With AMSET without the carriers' screening of phonons (r²SCAN's bands fitted to HSE06's, with spin-orbit coupling), we obtain for pyrite-type CdSe₂ (temperature: 600, bands: hse06, carriers: holes, doping: 19) an AMSET thermopower at 600 K for 10¹⁹ cm⁻³ hole doping of 430 uV/K, a (S²σ)_max for hole doping (AMSET, T = 600 K) of 21.0 μW/(cm K²), an AMSET best-axis power factor S²σ at optimal hole doping at 600 K of 21.0 μW/(cm K²), a p-type power factor anisotropy at 600 K (AMSET, best-axis peak over worst-axis value at the same doping) of 1.0 and a dimensionless figure of merit at 600 K, optimized over hole concentration, for an assumed phonon thermal conductivity of 0.75.